compound & symmetry & system & theory & result & experimental value \\
\hline
Ni$_7$CoTa$_{16}$O$_{48}$ & No. 12 & - & r²SCAN+U & density 8.40 g/cm³; energy above competing phases 0 meV/atom & - \\
Fe$_3$Pd$_8$ & No. 12 & - & r²SCAN & density 10.71 g/cm³; energy above competing phases 7 meV/atom; cohesive energy 4.40 eV/atom; states at Fermi level 0.48 per eV per atom & - \\
ZnPt(CN)4 & P42/mcm & - & r²SCAN & density 3.14 g/cm³; energy above competing phases 225 meV/atom; cohesive energy 5.58 eV/atom & - \\
AuCd$_8$Zn$_7$Sn$_{16}$Sb$_{32}$ & No. 81 & - & r²SCAN+rVV10 & density 5.83 g/cm³; energy above competing phases 16 meV/atom; cohesive energy 2.73 eV/atom; states at Fermi level 0.15 per eV per atom & - \\
Zr$_2$Ni$_3$ & No. 43 & - & r²SCAN & density 7.92 g/cm³; energy above competing phases 54 meV/atom; cohesive energy 5.46 eV/atom; states at Fermi level 0.66 per eV per atom & Zr2Ni3 (amorphous): density = 7.81 g/cm³ \\
Ni$_3$IrSb$_8$ & No. 10 & - & r²SCAN & density 8.61 g/cm³; energy above competing phases 29 meV/atom; cohesive energy 3.70 eV/atom; states at Fermi level 0.35 per eV per atom & - \\
Sr$_3$Sc(BO$_3$)$_3$ & No. 148 & - & r²SCAN & density 4.13 g/cm³; energy above competing phases -22 meV/atom; cohesive energy 6.53 eV/atom & - \\
cubic BaZrO$_3$ & - & non-spin-polarized & r²SCAN & density 6.18 g/cm³; cohesive energy 6.85 eV/atom & BaZrO3 (cubic, Pm-3m): density = 6.26 g/cm³ (theoretical (X-ray) density) \\
ZnMoTeO$_6$ & No. 18 & - & r²SCAN+rVV10 & density 5.52 g/cm³; energy above competing phases 13 meV/atom; cohesive energy 4.74 eV/atom & density = 5.3 g/cm³ (orthorhombic, directly measured, not from cell) \\
GdCrTeO$_6$ & No. 163 & - & r²SCAN & density 6.37 g/cm³; energy above competing phases -17 meV/atom; cohesive energy 5.30 eV/atom & - \\
MgZrBi & No. 129 & - & r²SCAN & density 7.50 g/cm³; energy above competing phases 230 meV/atom; cohesive energy 3.44 eV/atom; states at Fermi level 0.56 per eV per atom & - \\
Cr$_3$GaC$_2$ & No. 194 & - & r²SCAN & density 6.35 g/cm³; energy above competing phases 8 meV/atom; cohesive energy 4.82 eV/atom; states at Fermi level 0.51 per eV per atom & - \\